Within r2SCAN, a (001) film of IrRh2 (about 11 Å thick, with Ni for the outermost Ir) is found to have a density of electronic states g(E) within roughly 0.2 eV on either side of the Fermi level of 1.415 states/eV per atom.

Within PBEsol, Pb substituting for Ga in BaSrGa4O8 (Imm2) (1 in 8) is found to have a net spin magnetic moment per cell of 1 Bohr magnetons and a maximum local spin moment of 0.198 Bohr magnetons.

Within BEEF-vdW, the Ca4AuSnN2 (010) surface (Amm2) (8.7 Å thick film) is found to have a theoretical energy gap of 0.00 eV.

the Zr2N (110) surface (I4_1/amd) (7.9 Å thick film) was studied in vdW-DF, where its density of electronic states g(E) within roughly 0.2 eV on either side of the Fermi level equals 0.790 states/eV per atom.